Simulation summary

Hf2TiCN2 (P3m1) / DFT (r2SCAN) / formation enthalpy: -1.66 eV per atom
Pb2ZnTe3 (P-3m1) / DFT (PBEsol) / formation enthalpy: -0.27 eV per atom
tetragonal TaW (P4/nmm) / WC (remark: doubtful: it includes the strain energy of another functional's geometry) / formation enthalpy: -0.08 eV per atom
W3Re (P42/mmc) / DFT (r2SCAN) / formation enthalpy: 0.13 eV per atom
rhombohedral BeZnSeTe (R3m) / MS2 (remark: doubtful: it includes the strain energy of another functional's geometry) / formation enthalpy: -0.59 eV per atom
tetragonal TiTaC2 (P4/mmm) / PET-OMat-S (machine-learned potential) / formation enthalpy: -0.82 eV per atom
HfMoC (P3m1) / WC (remark: doubtful: it includes the strain energy of another functional's geometry) / formation enthalpy: -0.49 eV per atom
tetragonal Ti2RhCu (P4mm) / DFT (PBEsol) / formation enthalpy: -0.37 eV per atom
rhombohedral LiO3Br (R3m) / MACE-MPA-0+D3(BJ) (machine-learned potential) / formation enthalpy: -0.79 eV per atom [experimental value: LiO3Br (phase not stated): formation enthalpy = -356.4 kJ/mol (single crystal, 298 K)]
tetragonal TaRuN (P4/nmm) / PET-OMat-S (machine-learned potential) / formation enthalpy: -0.64 eV per atom
trigonal Cs3Br2Cl (P-3m1) / DFT (LDA) / formation enthalpy: -2.11 eV per atom
tetragonal InScAl2N4 (I-4) / DFT (PBEsol) / formation enthalpy: -1.15 eV per atom